Simulation summary

Formula & Symmetry & System & Method & Remark & Result \\
\hline
hexagonal boron nitride & - & B antisite on the N site, at the measured lattice, charge -2, atom: B with 4 B at 1.59 to 1.87 Å, part of the defect & r2SCAN ΔSCF & such values missed their lab check, which had only other elements & B 1s BE shift vs. pristine crystal -8.75 eV; B 1s initial-state CLS vs. defect-free bulk -7.93 eV; final-state term of the B 1s CLS (referenced to the defect-free bulk) -0.82 eV \\
wurtzite GaN & P63mc & B on Ga's site next to interstitial F, charge -1, atom: B with 1 F at 1.37 Å and 3 N at 1.63 Å, part of the defect & HSE06 ΔSCF on r2SCAN geometries & such values missed their lab check, which had only other elements & ΔE$_B$(B 1s) relative to B_Ga (q = 0) -0.16 eV \\